With r2SCAN+rVV10, we obtain for triclinic C10H5ClF2N2OS (P-1, No. 2) a mh* (∥ b) of 2.0 mₑ. Calculations on monoclinic Cu(NH3)5F2·NH3 (P21, No. 4) with r2SCAN+rVV10 yield a mh* (∥ b) of 22 mₑ.